Computed values

Calculations on LaBiMn2O6 (Pmc21) with r2SCAN+U yield an E$_{hull}$ of 21 meV atom⁻¹, a mass per unit volume of 7.49 g/cm³ and a formation energy E$_{f}$ calculated with spin–orbit coupling (SOC) of -2.288 eV atom⁻¹.